Computed values

[HSE06 + one-dimensional multiphonon theory] zinc-blende CdTe in F-43m, Pb on Cd's site, net spin 1 μB at charge +1 and 0 μB at charge 0 (remark: other routes probably dominate; depends on where the coupling is taken; such values missed their lab check badly, and real capture can be far faster): direct multiphonon capture cross-section at 300 K (hole capture at charge 0) = 5.1e-19 cm², direct multiphonon capture cross-section at 150 K (hole capture at charge 0) = 7.2e-20 cm², direct multiphonon capture cross-section at 450 K (hole capture at charge 0) = 1.1e-18 cm², direct multiphonon capture coefficient at 300 K (hole capture at charge 0) = 6.6e-12 cm³/s, activation energy of the capture cross-section near 300 K (hole capture at charge 0) = 0.06 eV
[r2SCAN+rVV10] bare α-Al2O3(1-102), etch step *Al + *OH + HCl(g) → *Al-Cl + H2O(g) (HCl turning OH into H2O; once the site has reacted with 1 HCl), 1.22 nm² cell: length of the new Al-Cl bond in the product = 2.15 Å
[r2SCAN meta-GGA] amorphous In-Ga oxide (In:Ga = 1:1), In atom (bonded to 5 O; to 6 O without the defect; 3.81 Å from the defect) at an O vacancy holding two H (charge 0; as two H on metals; the missing O was bonded to 3 In and 1 Ga; nearest metals In at 1.9 Å, In at 2.1 Å, Ga at 2.4 Å, In at 2.5 Å and In at 3.9 Å) (remark: not checked against measurements; a learned potential made the glass; with the core hole its sign may differ): initial-state In 1s binding-energy shift (relative to its element's mean in the defect-free film) = 0.24 eV, initial-state In 1s binding-energy shift (relative to the same atom without the defect) = 0.03 eV
[optB88-vdW on rev-vdW-DF2 geometries] bare Ag(111), ordered monolayer of the phosphonic acid C6H2F5O3P (R-PO(OH)2 → RPO3H* + ½ H2, R = pentafluorophenyl), 3.47 molecules per nm², 2 per cell (remark: not checked against measurements; noisy by about 0.05 eV): work function of the uncoated surface = 4.78 eV
[r2SCAN+rVV10] antipolar Pbca phase of Hf₀.₅Zr₀.₅O₂ with Ba and W substituted on 6.25% and 6.25% of the cation sites, respectively, stress-free, one quasi-random Hf14Zr14Ba2W2O64 cell: effective coordination number of W = 6.5, mean bond length of W = 1.981 Å, effective coordination number of O = 3.2, mean bond length of O = 2.125 Å
[HSE06-D3(BJ)//r2SCAN+rVV10] hydroxylated α-quartz SiO₂(101̄0) with 7.6 vicinal silanols nm⁻², etch step (*O)3Si(OH) + HF(g) → (*O)2SiF(OH) + *OH (HF breaking the Si-O back bond, with a neighbouring group of the surface as the proton's relay), 1.31 nm² cell (remark: not checked against measurements): adsorption energy before reaction (negative if bound) = -0.64 eV, reaction energy (from the separated reactants to the product) = -0.06 eV, reaction energy (from the separated reactants to the product, at the best site found) = -0.31 eV
[r2SCAN+rVV10] amorphous Si₂N₂O with NH₂ (1.7 nm⁻²), OH (3.4 nm⁻²) and NH (3.4 nm⁻²), after adsorption of HF at 3.4 nm⁻², 1.18 nm² cell (remark: a rebuilt layer, which a real surface needn't reach; from a provisional projection; one patch of a glass that a learned potential made; the starting surface has a lower form): mean ICOHP of the intact back bonds to N, O before the modification (surface Si bonded to 1 F of the added atoms) = -8.41 eV, mean ICOHP of the intact back bonds to N, O after the modification (surface Si bonded to 1 F of the added atoms) = -8.79 eV
[LAK ΔSCF on r2SCAN geometries] amorphous In-Zn oxide (In:Zn = 5:1), In atom (with a share of the trapped electrons; neighbours O at 2.07, 2.15, 2.26, 2.33 and 2.37 Å; nearest metal In at 2.89 Å; 4.11 Å from the defect) at interstitial H (charge -1; as a hydroxyl; nearest metals In at 2.5 Å, In at 2.5 Å, In at 2.6 Å, In at 2.9 Å and In at 2.9 Å) (remark: not checked against measurements; a learned potential made the glass; the structure isn't a minimum in HSE06; it may ionize in a larger cell; metals trap two of the electrons, and in HSE06 such forms are almost never as stable as charge +1; includes a lasting rearrangement of the glass; without the cell's charged background, about 0.2 eV higher per unit of positive charge): core-level In 3d binding-energy shift (relative to its element's mean in the defect-free film) = -0.52 eV
[harmonic transition-state theory on r2SCAN+rVV10//rev-vdW-DF2] SiH₃N(CH₃)₂* → N(CH₃)₂* + SiH₃* on silicon-terminated tetragonal MoSi₂(112) with 6.5 preadsorbed Br/nm², 1.24 nm² cell (remark: the same calculation in rev-vdW-DF2 missed its lab check on clean surfaces' barriers; the surface itself rearranges; the layer rearranges into a higher form than its reference, and a lower one may exist; the layer has a lower arrangement that the search missed; the barrier may be too high, as the path starts above the reactants' lowest state; may be too fast, as any rise to the separated fragments isn't counted): log10 of the forward rate constant in s⁻¹ (200 °C) = -8.8, log10 of the forward rate constant in s⁻¹ (300 °C) = -5.0, log10 of the forward rate constant in s⁻¹ (400 °C) = -2.4
[r2SCAN+rVV10] bare m-ZrO₂(001) surface, surface Zr atom (bonded to 6 O, and to Cl of the adsorbate; 1.1 Å below the adsorbate-free surface's top heavy atom) beside reacted SiMe3Cl (split into C3H9Si (on O) and Cl (on Zr)), coverage 0.93 per nm² (remark: the surface is metastable, as it has a lower form; other products may be lower): shortest bond length Zr-O = 2.00 Å, longest bond length Zr-O = 2.55 Å, bond length Zr-Cl (to the adsorbate) = 2.90 Å
[optB88-vdW on rev-vdW-DF2 geometries] clean TiO₂ anatase (101), ordered monolayer of the thiol C6HF5S (R-SH → RS* + H*, R = pentafluorophenyl, H* on a surface anion), 2.58 molecules per nm², 1 per cell (remark: not checked against measurements): reaction energy per molecule (from the uncoated surface and the gas, negative if favourable) = -1.33 eV
[r2SCAN meta-GGA] a-In–Ga–Zn–O with cation ratio In:Ga:Zn = 4:1:1, O atom (bonded to 1 In, 1 Ga and 1 Zn; to 2 In and 1 Ga without the defect; 4.00 Å from the defect) at an O vacancy with one H 3.6 Å away (charge -1; as H on metal; the missing O was bonded to 2 In, 1 Ga and 1 Zn; the metals nearest to the vacant site are Zn at 1.8 Å, In at 1.8 Å, Zn at 2.5 Å, In at 2.7 Å and In at 3.5 Å) (remark: not checked against measurements; a learned potential made the glass; it may ionize in a larger cell; metals trap two of the electrons, and in HSE06 such forms are almost never as stable as charge +1; without the cell's charged background, about 0.2 eV higher per unit of positive charge; with the core hole its sign may differ): initial-state O 1s binding-energy shift (relative to its element's mean in the defect-free film) = 0.07 eV, initial-state O 1s binding-energy shift (relative to the same atom without the defect) = -0.11 eV
[r2SCAN meta-GGA] monoclinic HfO₂(1̄11), initially bare, with O replaced by 2 Br at 3.1 per nm², recoil ejection of HfBr from the surface, kick along the outward normal to the group HfBr as a whole with ligands that it shared with its neighbours, which has 4 Hf-O, 1 Hf-Br and 1 Br-Hf bonds to the surface and whose Hf lies 2.50 Å below the highest atom, 1.31 nm² cell at 0 K: mean Bader charge of the Br bonded to it (before the kick) = -0.64 e, mean Bader charge of the Hf bonded to it (before the kick) = 2.58 e, mean Bader charge of the O bonded to it (before the kick) = -1.30 e
[r2SCAN+rVV10] bare Al(111), band of the antisymmetric N-C stretch of CH3 bonded to N (mixed with the rock of CH3 bonded to N; the higher in wavenumber of 2 such; 4 modes per cell) at the reacting site after the step Hf(NMe2)4 → Hf(NMe2)3* + NMe2*, 1.1 nm² cell (remark: such values missed their lab check in r2SCAN+rVV10; the product may have lower forms): harmonic wavenumber (intensity-weighted mean) = 1158 cm-1
[DD-r2SCAN] diamond cubic Si in Fd3̄m, defect pair of an Al substitutional and a Pt substitutional, net spin 1 μB at charge 0 and 0 μB at charge -1 (remark: the spin is unsure): mass-weighted displacement ΔQ between the charge states (0/-1) = 2.49 amu^½ Å, largest displacement of an atom between the charge states (0/-1) = 0.13 Å
[ωB97M-V/SMD//B3LYP-D4] the aqueous cleavage of the Zr-O bond of Zr(OH)3-OZr(OH)3 (a cluster model of ZrO2) by HF, 1 further explicit water, etchant at 1 mol/L, a path on which the metal first binds the new group (remark: this method missed its lab check; no saddle was found, so a constrained structure stands in for it; includes the metal's uptake of water; the metal may hold too few waters; forms with a further bridge, which can be much lower, were left out): Gibbs energy of the third transition state relative to the separated reactants (Zr-O breaks, 25 °C) = -22.1 kJ/mol
[r2SCAN with semicore states] a-In-Ga-O (cation ratio In:Ga = 2:1), O atom (bonded to 2 In and 1 Ga at 1.82 to 2.25 Å), defect-free, quenched sample 6 (remark: such values missed their lab check; a learned potential made the glass): quadrupole coupling C_Q of ¹⁷O = 5.33 MHz
[r2SCAN-D4//ωB97X-D3(BJ)] the reactant complex of the gas-phase protolysis MoH2Cp2 + HBr → MoHCp2Br + H2, singlet (remark: not checked against measurements): enthalpy at 298 K relative to the separated reactants = -38.9 kJ/mol
[RPBE on rescaled r2SCAN geometries] titanium silicide TiSi₂ in Cmcm, He bound to the Si vacancy, the lowest of the inequivalent Si sites, He next to 6 Ti and 6 Si, including the vacancy's formation, He taken from He gas, removed Si referred to the pure element (remark: not checked against measurements): solution energy (without zero-point energy) = 2.47 eV, solution energy (with zero-point energy from r2SCAN) = 2.55 eV
[r2SCAN + harmonic transition-state theory] intermetallic Ru₂Al₃ in I4/mmm, Heᵢ diffusion, in the fastest direction, within the (001) plane, under 1 bar of He, as if the solution stayed dilute and no compound formed (remark: not checked against measurements; reaching this path from the most stable site may cost more): log10 of the permeability in atoms/(m s) (100 °C) = -48.6, log10 of the permeability in atoms/(m s) (400 °C) = -19.8, log10 of the permeability in atoms/(m s) (800 °C) = -6.4
[DFT (PBEsol)] interstitial F at the Σ5 (310)[001] symmetric tilt grain boundary in θ-CuAl2, 1.1 solute atoms per nm² (remark: not checked against measurements; may include another fault beside the boundary): segregation energy from the same sort of site in bulk CuAl2 (negative if bound) (most stable site) = -0.03 eV
[ωB97M-V//r2SCAN+rVV10] NiCl2(10-14) with one added NiCl2 unit, reaction Ni(Me2amd)* + Cl* → NiCl(Me2amd)(g) (Me2amd = N,N'-dimethylacetamidinate) at the added Ni atom (originally bonded to 4 Cl), 1.44 nm² cell (remark: not checked against measurements): desorption energy of the etch product = 2.36 eV
[r2SCAN ΔSCF on r2SCAN+rVV10 geometries] Si₀.₅Ge₀.₅(100)-(2×1) slab whose dimer atoms each carry one Cl, surface Cl atom (bonded to Ge, and to Zn of the adsorbate; 0.1 Å above the adsorbate-free surface's top heavy atom) beside reacted ZnEt2 (split into C2H5ClZn (with Cl from the slab, on Cl) and C2H5 (on Ge)), coverage 0.82 per nm² (remark: its lab check passed, but had no case like this; one random arrangement of the alloy; other products may be lower): core-level Cl 2p3/2 binding energy (from the vacuum level of the adsorbate-free surface, calibrated to one measured line) = 204.69 eV
[HSE06 hybrid DFT] interstitial O in amorphous Ga2O3, at a site where it rests at charge 0 as a peroxide ion, with O bonded to Ga at 2.14 Å, Ga at 2.16 Å, and O bonded to Ga at 1.84 Å (remark: a learned potential made the glass; not checked against measurements, and a related check on crystals missed; a single hole may be bound too weakly; one site in one model; a lower form of another sort isn't counted): transition level above valence band (-1/-2) = 1.23 eV
[r2SCAN-D4/SMD//B3LYP-D4] antimony-doped silicon cluster model SiF₃–SbH₂ undergoing Si–Sb bond cleavage by OH⁻ (aq), 3 further explicit waters, etchant at 1 mol/L, associative path (remark: this method missed its lab check): Gibbs energy of the reactant complex relative to the separated reactants (25 °C) = 32.4 kJ/mol, Gibbs energy of the first intermediate relative to the separated reactants (adduct, 25 °C) = -62.6 kJ/mol, Gibbs energy of the second transition state relative to the separated reactants (Si-Sb breaks, 25 °C) = -33.2 kJ/mol, Gibbs energy of the second intermediate relative to the separated reactants (with the bond broken and a new group on the center, 25 °C) = -57.6 kJ/mol, Gibbs energy of the third intermediate relative to the separated reactants (with the bond broken and a new group on the center, 25 °C) = -46.1 kJ/mol, Gibbs energy of the fourth transition state relative to the separated reactants (H transfer, 25 °C) = -42.5 kJ/mol
[ωB97M-V/SMD//B3LYP-D4] aqueous reaction in which F⁻ breaks the Ge-Ge bond of the Ge model cluster GeH₂(GeH₃)-GeH₃, 2 further explicit waters, etchant at 1 mol/L, direct path with no adduct (remark: this method missed its lab check; the change with temperature is unreliable; ωB97M-V's barriers for Ge and SiGe are far above those from measured etch rates): Gibbs energy barrier at 80 °C (largest rise from the reactants or any minimum reached first) = 150.8 kJ/mol, log10 of the Eyring rate per bond in s⁻¹ (80 °C, 1 mol/L of etchant) = -9.4
[r2SCAN meta-GGA] a-In–Ga–Zn–O with cation ratio In:Ga:Zn = 1:4:1, O atom (bonded to 1 In and 2 Ga; 3.80 Å from the defect) at an O vacancy (charge 0; the missing O was bonded to 1 In and 2 Ga; nearest metals Ga at 1.3 Å, In at 1.9 Å, Ga at 2.0 Å, Zn at 3.3 Å and Ga at 3.4 Å) (remark: not checked against measurements; a learned potential made the glass; with the core hole its sign may differ): initial-state O 1s binding-energy shift (relative to its element's mean in the defect-free film) = -0.25 eV, initial-state O 1s binding-energy shift (relative to the same atom without the defect) = -0.01 eV
[r2SCAN+rVV10] wz-AlN:Ca,Ge with 25% Ca and 25% Ge as percentages of all cation sites, stress-free, one quasi-random Al24Ca12Ge12N48 cell, uniform polarization reversal through the layered hexagonal structure: volume per cation site (at the transition state) = 23.04 Å³, c/a ratio (at the transition state) = 1.285, computed band gap (at the transition state) = 1.21 eV
[DD-RSH-CAM] w-InN, Se substituting for N: distance from the Se atom to its nearest neighbour, In (charge +1) = 2.55 Å, displacement of the Se atom from the lattice site (charge +1) = 0.09 Å
[r2SCAN+rVV10] amorphous Si₃N₄ surface with 4.3 F/nm² and 4.3 NH/nm², etch step (*N)2(*NH)SiF + HCl(g) → (*N)(*NH)SiClF + *NH (HCl breaking the Si-N back bond (to *N)), at the Si that starts bonded to F at 1.59, N at 1.69, N at 1.80 and N at 1.84 Å, whose 1.80 Å bond breaks, 1.16 nm² cell (remark: this method missed its lab check on barriers; its edge-sharing tetrahedra may be unusually reactive; one patch of a glass that a learned potential made; one site of one small amorphous model; the surface is metastable, as it has a lower form): activation barrier (from the adsorbed state) = 1.12 eV, transition-state energy (relative to the separated reactants) = 0.72 eV
[r2SCAN+rVV10] (La, W) co-doped monoclinic ZrO₂ (P21/c) with 12.5% La and 6.25% W on the cation sites, stress-free, one quasi-random Zr26La4W2O64 cell (remark: not checked against measurements; the monoclinic phase is strongly distorted): Hill bulk modulus = 144 GPa, Hill shear modulus = 63 GPa
[RPBE on r2SCAN geometries] titanium silicide TiSi in Pnma, La diffusion by exchange with a vacancy, on Si's site, paired with a vacancy of Si, axes b < c < a (remark: the same calculation in r2SCAN missed its lab check): activation energy of diffusion at a fixed vacancy concentration = 0.76 eV